First-principles data

## MgNiGa in Imma
PBEsol, quasi-harmonic to first order results
mean linear thermal expansion at 300 K by PBEsol: 15.3 10⁻⁶/K
mean linear thermal expansion from 300 to 1000 K by PBEsol: 16.2 10⁻⁶/K
mean Grüneisen parameter at 300 K by PBEsol: 1.80
thermal pressure coefficient at 300 K by PBEsol: 4.86 MPa/K

## ThRu2SiC in Cmcm
PBEsol, quasi-harmonic to first order results
mean linear thermal expansion at 300 K by PBEsol: 5.8 10⁻⁶/K
mean linear thermal expansion from 300 to 1000 K by PBEsol: 6.4 10⁻⁶/K
mean Grüneisen parameter at 300 K by PBEsol: 1.55

## AlB2-type ScB2 in P6/mmm
PBEsol, quasi-harmonic to first order results
mean linear thermal expansion at 300 K by PBEsol: 5.9 10⁻⁶/K
mean linear thermal expansion from 300 to 1000 K by PBEsol: 7.9 10⁻⁶/K
mean Grüneisen parameter at 300 K by PBEsol: 1.25
measured: linear thermal expansion coefficient 7.1 10⁻⁶/K (293 to 873 K, average over directions)

## AcC6 in P6/mmm
PBEsol, quasi-harmonic to first order results
mean linear thermal expansion at 300 K by PBEsol: 3.7 10⁻⁶/K
mean linear thermal expansion from 300 to 1000 K by PBEsol: 4.8 10⁻⁶/K
mean Grüneisen parameter at 300 K by PBEsol: 0.93
thermal pressure coefficient at 300 K by PBEsol: 1.58 MPa/K

## Lu3YSn2C2 in P3m1
PBEsol, quasi-harmonic to first order results
mean linear thermal expansion at 300 K by PBEsol: 11.3 10⁻⁶/K
mean linear thermal expansion from 300 to 1000 K by PBEsol: 11.8 10⁻⁶/K
mean Grüneisen parameter at 300 K by PBEsol: 1.62
thermal pressure coefficient at 300 K by PBEsol: 2.98 MPa/K

## MnZr6I12 in R-3
PBEsol, quasi-harmonic to first order results
mean linear thermal expansion at 300 K by PBEsol: 23.2 10⁻⁶/K
mean Grüneisen parameter at 300 K by PBEsol: 1.02
thermal pressure coefficient at 300 K by PBEsol: 1.25 MPa/K

## Zr6CoSn2 in P-62m
PBEsol, quasi-harmonic to first order results
mean linear thermal expansion at 300 K by PBEsol: 8.5 10⁻⁶/K
mean linear thermal expansion from 300 to 1000 K by PBEsol: 8.9 10⁻⁶/K
mean Grüneisen parameter at 300 K by PBEsol: 1.52

## spinel CuTi2S4 in Fd-3m
PBEsol, quasi-harmonic to first order results
mean linear thermal expansion at 300 K by PBEsol: 9.1 10⁻⁶/K
mean linear thermal expansion from 300 to 1000 K by PBEsol: 10.2 10⁻⁶/K
mean Grüneisen parameter at 300 K by PBEsol: 1.31
thermal pressure coefficient at 300 K by PBEsol: 2.86 MPa/K

## Zr6FeAl2 in P-62m
PBEsol, quasi-harmonic to first order results
mean linear thermal expansion at 300 K by PBEsol: 8.3 10⁻⁶/K
mean linear thermal expansion from 300 to 1000 K by PBEsol: 9.0 10⁻⁶/K
mean Grüneisen parameter at 300 K by PBEsol: 1.34

## PmErIn2Te4 in R-3m
PBEsol, quasi-harmonic to first order results
mean linear thermal expansion at 300 K by PBEsol: 20.3 10⁻⁶/K
mean Grüneisen parameter at 300 K by PBEsol: 1.55

## Mg2Pd5Hg2Cd in P4/mmm
PBEsol, quasi-harmonic to first order results
mean linear thermal expansion at 300 K by PBEsol: 15.2 10⁻⁶/K
mean linear thermal expansion from 300 to 1000 K by PBEsol: 15.8 10⁻⁶/K
mean Grüneisen parameter at 300 K by PBEsol: 2.31
thermal pressure coefficient at 300 K by PBEsol: 5.64 MPa/K

## Ta2WB2 in P4/mbm
PBEsol, quasi-harmonic to first order results
mean linear thermal expansion at 300 K by PBEsol: 4.8 10⁻⁶/K
mean linear thermal expansion from 300 to 1000 K by PBEsol: 5.7 10⁻⁶/K
mean Grüneisen parameter at 300 K by PBEsol: 1.59

## MoZn9 in R-3m
PBEsol, quasi-harmonic to first order results
mean linear thermal expansion at 300 K by PBEsol: 17.7 10⁻⁶/K
mean linear thermal expansion from 300 to 1000 K by PBEsol: 18.2 10⁻⁶/K
mean Grüneisen parameter at 300 K by PBEsol: 2.06
thermal pressure coefficient at 300 K by PBEsol: 5.85 MPa/K

## antiperovskite Nd3InN in Pm-3m
PBEsol, quasi-harmonic to first order results
mean linear thermal expansion at 300 K by PBEsol: 8.0 10⁻⁶/K
mean linear thermal expansion from 300 to 1000 K by PBEsol: 8.5 10⁻⁶/K
mean Grüneisen parameter at 300 K by PBEsol: 1.22
thermal pressure coefficient at 300 K by PBEsol: 1.95 MPa/K

## PdP3 in Im-3
PBEsol, quasi-harmonic to first order results
mean linear thermal expansion at 300 K by PBEsol: 7.8 10⁻⁶/K
mean linear thermal expansion from 300 to 1000 K by PBEsol: 8.9 10⁻⁶/K
mean Grüneisen parameter at 300 K by PBEsol: 1.33
thermal pressure coefficient at 300 K by PBEsol: 2.87 MPa/K

## AlB2-type ZrB2 in P6/mmm
PBEsol, quasi-harmonic to first order results
mean linear thermal expansion at 300 K by PBEsol: 4.9 10⁻⁶/K
mean linear thermal expansion from 300 to 1000 K by PBEsol: 6.6 10⁻⁶/K
mean Grüneisen parameter at 300 K by PBEsol: 1.35
thermal pressure coefficient at 300 K by PBEsol: 3.56 MPa/K
measured: linear thermal expansion coefficient 6.8 10⁻⁶/K (coating material)